Q: What does RPBE give for diffusion of the interstitial H along the coincidence interface of tetragonal MoSi2(110) with TiN(001) (matched at 6:12 surface cells, rotated by 1.7°, TiN strained by 2.7% and -3.8%) (remark: the same calculation in r2SCAN missed its lab check; an idealized interface)?
A: The migration barrier Em, [-111] direction is 0.81 eV, the migration barrier in the plane, perpendicular to [-111] is 0.81 eV, the lowest activation energy for migration along the boundary minus that in the bulk is 0.45 eV and the migration barrier in the easiest direction minus the bulk's, plus the segregation energy is -0.52 eV.

Q: What does optB86b-vdW on r²SCAN geometries give for vacancy-assisted Mn migration in hexagonal Al1 C1 Ta2 (space group #194) (substitutional on the Al site, paired with V_Al) (remark: not checked against measurements; activation energies built on it missed their lab check)?
A: The activation energy for migration within the (001) plane is 0.83 eV and the energy of the highest solute–vacancy exchange transition state above the lowest-energy solute–vacancy pair is 0.83 eV.

Q: What does PBEsol on r²SCAN geometries give for Mg hopping between interstitial positions in tetragonal N2 Ta1 Ti1 (space group #141) (alloy with an ordered atomic arrangement) (remark: not checked against measurements; a lower, disordered structure isn't counted)?
A: The activation energy for migration in the [010] direction is 1.32 eV, the 3D migration barrier is 1.33 eV, the dissolution energy of Mg at the rate-limiting saddle point (reference: bulk magnesium) is 9.61 eV, the energy of the true interstitial relative to the lowest-energy configuration, in which it occupies a host site is 0.81 eV and the Em for the direct interstitial mechanism, solute never residing on a host site is 0.52 eV.

Task: estimate the RPBE on r²SCAN geometries result for Au migration by the interstitial mechanism in Ta4N5 (space group I4/m) (remark: not checked against measurements; a lower, disordered structure isn't counted).
Answer: activation energy for migration in the [001] direction 3.70 eV, upper limit on the migration energy for diffusion in all three dimensions 4.17 eV and dissolution energy of Au at the rate-limiting saddle point (reference: bulk gold) 9.79 eV

Task: estimate the optB86b-vdW on r²SCAN geometries result for K migration by the vacancy mechanism in V2N (space group P-31m) (on V's site, paired with a vacancy of V) (remark: not checked against measurements; activation energies built on it missed their lab check).
Answer: activation energy for migration within the (001) plane 4.49 eV, upper limit on the migration energy for diffusion in all three dimensions 4.59 eV and energy of the highest solute–vacancy exchange transition state above the lowest-energy solute–vacancy pair 4.45 eV

Q: What does RPBE give for diffusion of the pair of substitutional Ru and a vacancy on Ni sites along the Σ5 (310)[001] symmetric tilt grain boundary in CsCl-type NiAl (remark: not checked against measurements; a lower path may exist)?
A: The migration barrier Em, [001] direction is 2.36 eV, the migration barrier Em, [1-30] direction is 3.92 eV, the lowest activation energy for migration along the boundary minus that in the bulk is -0.78 eV and the migration barrier in the easiest direction minus the bulk's, plus the segregation energy is -1.08 eV.

Q: What does optB86b-vdW on r²SCAN geometries give for vacancy-assisted Zr migration in hexagonal Al1 C1 Ti2 (space group #194) (substitutional on the Al site, paired with V_Al) (remark: not checked against measurements; an upper bound; activation energies built on it missed their lab check)?
A: The activation energy for migration within the (001) plane is 0.85 eV and the energy of the highest solute–vacancy exchange transition state above the lowest-energy solute–vacancy pair is 0.52 eV.

Q: What does r2SCAN meta-GGA give for diffusion of the pair of substitutional S and a vacancy on Si sites along the coincidence interface of Si-terminated CoSi2(111) with Si-terminated 3C-SiC(111) (9:13 heterointerface supercell, azimuthal angle 13.9°, misfit strain of 1.5% and 1.5% accommodated in SiC) (remark: this method missed its lab check; an idealized interface)?
A: The migration barrier Em, [-101] direction is 2.70 eV, the migration barrier Em, [1-21] direction is 2.70 eV, the lowest activation energy for migration along the boundary minus that in the bulk is 0.62 eV and the migration barrier in the easiest direction minus the bulk's, plus the segregation energy is -1.02 eV.

Q: What does PBEsol on r²SCAN geometries give for vacancy-assisted Mo migration in cubic Ni1 Si2 (space group #225) (substitutional on the Ni site, paired with V_Ni) (remark: not checked against measurements; an upper bound; activation energies built on it missed their lab check)?
A: The 3D migration barrier is 2.99 eV and the energy of the highest solute–vacancy exchange transition state above the lowest-energy solute–vacancy pair is 2.99 eV.

Task: estimate the r2SCAN meta-GGA result for Br hopping between interstitial positions in tetragonal GeO2 (path: the lowest for long-range travel, charge -1) (remark: not checked against measurements).
Answer: barrier height for migration 1.08 eV

Task: estimate the PBEsol on r²SCAN geometries result for vacancy-assisted Bi migration in cubic N1 Zr1 (space group #225) (substitutional on the N site, paired with V_N) (remark: not checked against measurements; activation energies built on it missed their lab check).
Answer: 3D migration barrier 3.09 eV and energy of the highest solute–vacancy exchange transition state above the lowest-energy solute–vacancy pair 2.51 eV

Q: What does r2SCAN meta-GGA give for diffusion of the pair of substitutional Ti and a vacancy on Si sites in bulk C11b WSi2 (remark: not checked against measurements)?
A: The migration energy (Em) is 1.25 eV.

Q: What does r2SCAN meta-GGA give for vacancy-assisted Os migration in cubic Al1 Ir1 (space group #221) (substitutional on the Ir site, paired with V_Ir) (remark: not checked against measurements; the ideal crystal is unstable in this method; an upper bound; activation energies built on it missed their lab check)?
A: The 3D migration barrier is 6.14 eV and the energy of the highest solute–vacancy exchange transition state above the lowest-energy solute–vacancy pair is 5.44 eV.

Task: estimate the r2SCAN meta-GGA result for vacancy-assisted Y migration in trigonal N1 Ta2 (space group #162) (substitutional on the Ta site, paired with V_Ta) (remark: not checked against measurements; activation energies built on it missed their lab check).
Answer: activation energy for migration within the (001) plane 3.68 eV, upper limit on the migration energy for diffusion in all three dimensions 4.27 eV and energy of the highest solute–vacancy exchange transition state above the lowest-energy solute–vacancy pair 2.34 eV

Task: estimate the RPBE on r²SCAN geometries result for Pt hopping between interstitial positions in orthorhombic Ir1 Si1 (space group #62) (b is the shortest and c the longest lattice vector) (remark: not checked against measurements).
Answer: activation energy for migration in the [010] direction 1.64 eV, 3D migration barrier 2.33 eV, dissolution energy of Pt at the rate-limiting saddle point (reference: bulk platinum) 3.21 eV, energy of the true interstitial relative to the lowest-energy configuration, in which it occupies a host site 0.55 eV and Em for the direct interstitial mechanism, solute never residing on a host site 1.39 eV

Task: estimate the r2SCAN meta-GGA result for Y migration by the vacancy mechanism in TiSi2 (space group Fddd) (on Ti's site, paired with a vacancy of Ti, axes a < b < c) (remark: not checked against measurements; an upper bound; activation energies built on it missed their lab check).
Answer: activation energy for migration in the [10-1] direction 3.58 eV, upper limit on the migration energy for diffusion in all three dimensions 3.78 eV and energy of the highest solute–vacancy exchange transition state above the lowest-energy solute–vacancy pair 3.19 eV